DFT results

## a-SiO<sub>2</sub> slab with 4.1 surface OH per nm², reaction O-H* + RuCpEt(CO)2 → O-RuEt(CO)2* + CpH (RuCpEt(CO)2 = dicarbonyl(cyclopentadienyl)(ethyl)ruthenium) at a full inhibitor layer of (dimethylamino)trimethylsilane (bound by SiMe3(NMe2) + H* → SiC3H9* + C2H7N; 2.8 per nm²), less one molecule per cell,, 1.45 nm² cell, gas at 10 Pa
transition-state theory on rev-vdW-DF2//r²SCAN+rVV10 results
remark: not checked against measurements; one patch of a glass that a learned potential made; the slab has a lower form; with estimated vibrations
lg(r<sub>net</sub> / s⁻¹) per site, competing pathways excluded, T = 150 °C: -16.3
lg(r<sub>net</sub> / s⁻¹) per site, competing pathways excluded, T = 250 °C: -13.1
lg(r<sub>net</sub> / s⁻¹) per site, competing pathways excluded, T = 350 °C: -11.1

## slab model of the orthorhombic Pca21 ZrO<sub>2</sub> (010) surface (free-standing, 6 cation layers), polar axis c, with 1 NH3 taken up on each face per 27 Å² cell
r²SCAN+rVV10 results
remark: not checked against measurements
surface energy γ (mean of both faces, relative to the crystal and free NH3 at 0 K): 1.14 J/m²
energy with respect to the bulk monoclinic (P21/c) phase and isolated NH<sub>3</sub> at 0 K: 353.6 meV per cation
parent bulk phase energy with the monoclinic (P21/c) bulk set to zero: 34.8 meV per cation
ΔE<sub>ads</sub> per NH<sub>3</sub> vs. the bare slab (exothermic if negative): -1.590 eV